DFT results

Task: estimate the r²SCAN on r²SCAN+rVV10 geometries result for a free-standing (112) film of 4 cation layers cut from tetragonal (P42/nmc) Hf0.5Zr0.5O2 (indexed on a 3.6 × 3.6 × 5.2 Å cell, Hf and Zr in alternate planes, bare) (remark: not checked against measurements).
Answer: total energy of the corresponding bulk phase relative to the bulk m-phase (P21/c) 114.1 meV per cation

Q: What does r²SCAN on r²SCAN+rVV10 geometries give for an isolated slab with 8 metal-atom layers built from bulk ferroelectric Pca21 HfO$_{2}$ in the (011) orientation (polar axis c, with 2 × (O replaced by 2 F) on each face per 37 Å² cell) (remark: not checked against measurements)?
A: The total energy of the corresponding bulk phase relative to the bulk m-phase (P21/c) is 61.7 meV per cation and the vacuum level (VL) offset of the +P face with respect to the −P face is -1.94 eV.

Q: What does one-shot HSE06 on r²SCAN+rVV10 orbitals and geometries give for a vacuum-separated ZrO$_{2}$ (110) slab containing 3 cation planes and constructed from the cubic structure (space group Fm-3m) (bare, held to its symmetry) (remark: not checked against measurements)?
A: The total energy of the corresponding bulk phase relative to the bulk m-phase (P21/c) is 174.4 meV per cation.